Computed values

Compound	Symmetry	Case	Functional	Remark	Result
AlGa3BP5	R3m, #160	-2.25% uniaxial strain along [11-20], other dimensions held	PET-MAD-S 1.6+D3(BJ) (machine-learned potential)	-	energy relative to the unstrained cell 5.223 meV/atom; uniaxial stress, positive in tension -4.177 GPa
AuCsF6	R-3m, #166	+1% biaxial strain in the (0001) plane, other dimensions held	r2SCAN meta-GGA	-	energy relative to the unstrained cell 0.461 meV/atom; mean in-plane stress, positive in tension 0.381 GPa
orthorhombic perovskite TiBaO3	-	+0.75% shear strain between [001] and [010]	PET-OMat-S (machine-learned potential)	-	energy relative to the unstrained cell 0.034 meV/atom; shear stress 0.092 GPa
fcc Al	-	-3.6% uniaxial strain along [111]	WC	doubtful: the k-mesh, or the interpolation on it, may be too coarse	energy relative to the unstrained cell 10.73 meV/atom; uniaxial stress, positive in tension -6.027 GPa